Calculated properties

## La5Ir2Zn5 (C2/m), (100) surface, 5.7 Å film
PBEsol results
work function φ: 2.69 eV

## (110) MnP-type vanadium(II) sulfide surface, 8.3 Å thick
TM results
work function φ: 4.33 eV

## MgLaZnIn (F-43m), (110) surface, 12.8 Å film
HSEsol results
remark: doubtful
work function φ: 3.73 eV

## (10-10) SrNiCu2Ga4 surface (R-3m), 4.7 Å thick
PBEsol results
work function φ: 3.79 eV

## (100) Pd2TeSe2S surface (P21), 18.3 Å thick
rev-vdW-DF2 results
work function φ: 4.37 eV

## (001) ZrVGe surface (I4/mmm), 14.4 Å thick
PBEsol results
work function φ: 3.08 eV

## (100) ScRhCu2 surface (I4/mmm), 7.3 Å thick
PBEsol results
work function φ: 3.81 eV

## (110) β-platinic oxide surface, 6.4 Å thick
PBEsol results
work function φ: 6.74 eV

## (100) WPt2Ni surface (I4/mmm), 9.5 Å thick
LDA results
work function φ: 5.30 eV

## Mg8Pd2Sn3 (Cmmm), (100) surface, 13.0 Å film
PBEsol results
work function φ: 3.89 eV

## (10-10) argentous fluoride surface (P63/mmc), 10.6 Å thick
PBEsol results
work function φ: 5.59 eV

## YTiGe (I4/mmm), (100) surface, 8.0 Å film
HSE12 results
work function φ: 3.45 eV

## 1T-CrTe2 (P-3m1), sheet, 2 layers
rev-vdW-DF2 results
work function φ: 5.26 eV

## (010) Hf2Se3 surface (C2/c), 5.6 Å thick
HSE06 results
work function φ: 3.92 eV

## (10-11) La6Al7 surface (R-3m), 14.9 Å thick
r2SCAN+rVV10 results
work function φ: 2.89 eV

## PbFAt, Ag_{Pb} defect in a sheet, 1-in-8 replacement
r2SCAN results
remark: doubtful
work function φ: 5.80 eV